According to r2SCAN with HSE06 band edges, a Mn interstitial defect in B20 ruthenium monosilicide (remark: an unsure finite-size correction; a lower state may be missing; spin-orbit coupling matters here, and is left out; less sure for a partly filled d or f shell; a charge may not be stable; this method missed its lab check) has a (3+/2+) charge transition level above the VBM of 0.16 eV, a (3+/2+) charge transition level below the CBM of 0.58 eV, a (2+/+) charge transition level above the VBM of 0.38 eV, a (2+/+) charge transition level below the CBM of 0.36 eV, a (+/0) charge transition level above the VBM of 0.41 eV and a (+/0) charge transition level below the CBM of 0.33 eV.

In the lab, SiC (6H, P63mc) shows a defect level above the valence band of 0.55 eV (for Sc, acceptor, thermal ionisation energy, one of two values, Hall or admittance spectroscopy). At the r²SCAN level, Sc replacing Si in 3C-carborundum (N↑ − N↓ equivalent to 1 μB at q = 0 and 0 μB at q = -1) (remark: this method missed its lab check) shows a (0/-) charge transition level above the VBM of 0.29 eV and a (0/-) charge transition level below the CBM of 1.44 eV.

At the r2SCAN+rVV10 with HSE06 band edges level, K replacing Ga in AlGaSb2 (space group P-4m2) (chemically ordered alloy) (remark: spin-orbit coupling matters here, and is left out; a charge may not be stable) shows a (0/2-) charge transition level above the VBM of 0.56 eV and a (0/2-) charge transition level below the CBM of 0.53 eV.

According to HSE, Sb replacing Ga in gallium monoarsenide (N↑ − N↓ equivalent to 0 μB at q = +2 and 1 μB at q = +1) has a (2+/+) charge transition level above the VBM of 0.78 eV and a (2+/+) charge transition level below the CBM of 0.57 eV.

At the r2SCAN+rVV10 with HSE06 band edges level, Rh replacing In in AlIn3As4 (space group P-43m) (chemically ordered alloy) (remark: spin-orbit coupling matters here, and is left out; less sure for a partly filled d or f shell) shows a (+/0) charge transition level above the VBM of 0.41 eV and a (+/0) charge transition level below the CBM of 0.62 eV.

At the r2SCAN with HSE06 band edges level, a Pt interstitial defect in Aurivillius-phase strontium bismuth tantalum oxide (space group Cmc21) (remark: a lower state may be missing; spin-orbit coupling matters here, and is left out; less sure for a partly filled d or f shell; an unsure finite-size correction; the carriers may be the host's own; a charge may not be stable; the host's gap is unsure) shows a (5+/4+) charge transition level above the VBM of 0.67 eV and a (5+/4+) charge transition level below the CBM of 3.09 eV.

At the HSE level, Sb on Hf's site in HfSiO4 (space group I41/amd) (net spin 1 μB at charge -2 and 0 μB at charge -3) (remark: one charge is never the lowest (negative U)) shows a (2-/3-) charge transition level above the VBM of 6.45 eV and a (2-/3-) charge transition level below the CBM of 0.79 eV.

According to HSE, P on O's site in free-standing monolayer BiOCl (remark: such values missed their lab check) has a (2+/+) charge transition level above the VBM of 2.10 eV, a (2+/+) charge transition level below the CBM of 1.67 eV, an absolute (+2/+1) transition level (vacuum level = 0) of -6.08 eV, a (-/2-) charge transition level above the VBM of 4.02 eV, a (-/2-) charge transition level below the CBM of -0.25 eV and an absolute (-1/-2) transition level (vacuum level = 0) of -4.16 eV.

According to HSE06 + a hydrogenic model with r2SCAN's band mass, a Mg interstitial defect in B1 lead sulphide (remark: a lower state may be missing; spin-orbit coupling matters here, and is left out; this method missed its lab check) has a (2+/+) charge transition level above the VBM of 0.80 eV, a (2+/+) charge transition level below the CBM of 0.00 eV, a (+/0) charge transition level above the VBM of 0.80 eV and a (+/0) charge transition level below the CBM of 0.00 eV.

At the DD-RSH-CAM level, Ag replacing Mg in Zn7MgSe8 (space group F-43m) (chemically ordered alloy) (remark: less sure for a partly filled d or f shell; a lower state may be missing; this method missed its lab check) shows a (+/0) charge transition level above the VBM of 0.28 eV, a (+/0) charge transition level below the CBM of 2.92 eV, a (0/-) charge transition level above the VBM of 0.85 eV and a (0/-) charge transition level below the CBM of 2.35 eV.

At the HISS level, Cd on Ti's site in tetragonal SrTiO3 (space group I4/mcm) (net spin 0 μB at charge 0 and 1 μB at charge -1) (remark: one charge is never the lowest (negative U); depends on the cell's size; may include a distortion of the host itself; this method missed its lab check) shows a (0/-) charge transition level above the VBM of 1.81 eV and a (0/-) charge transition level below the CBM of 2.25 eV.

At the dielectric-dependent range-separated hybrid r2SCAN level, Os on Pt's site in free-standing monolayer 1T-PtS2 (remark: the defect holds the carrier little better than the perfect sheet does; such values missed their lab check) shows a (-/2-) charge transition level above the VBM of 3.35 eV, a (-/2-) charge transition level below the CBM of -0.19 eV and an absolute (-1/-2) transition level (vacuum level = 0) of -3.91 eV.

According to DD-RSH-CAM, a W interstitial defect in zircon-type ZrSiO4 (remark: a lower state may be missing; spin-orbit coupling matters here, and is left out; less sure for a partly filled d or f shell; a charge may not be stable; this method missed its lab check) has a (5+/4+) charge transition level above the VBM of 3.50 eV, a (5+/4+) charge transition level below the CBM of 4.49 eV, a (4+/3+) charge transition level above the VBM of 3.72 eV and a (4+/3+) charge transition level below the CBM of 4.28 eV.

At the HISS level, the P-Ge pair (P_Si–Ge_Si) in β-trisilicon tetranitride (spin-polarized, total moment 0 μB at charge state -1 and 1 μB at charge state -2, not the lowest-energy structure but a metastable one at charge state -2) (remark: it has rearranged away from the named sites; one charge is never the lowest (negative U); this method missed its lab check) shows a (-/2-) charge transition level above the VBM of 6.16 eV and a (-/2-) charge transition level below the CBM of 0.47 eV.

At the DD-RSH-CAM level, a W interstitial defect in Al7BN8 (space group Cm) (chemically ordered alloy) (remark: a lower state may be missing; spin-orbit coupling matters here, and is left out; less sure for a partly filled d or f shell; a charge may not be stable; this method missed its lab check) shows a (0/-) charge transition level above the VBM of 5.01 eV and a (0/-) charge transition level below the CBM of 0.88 eV.

According to dielectric-dependent range-separated hybrid r2SCAN, iron atom replacing hafnium in a free-standing 1T-HfS2 monolayer (remark: a charge is only barely stable; such values missed their lab check) has a (+/0) charge transition level above the VBM of 0.36 eV, a (+/0) charge transition level below the CBM of 2.70 eV and an absolute (+1/0) transition level (vacuum level = 0) of -7.14 eV.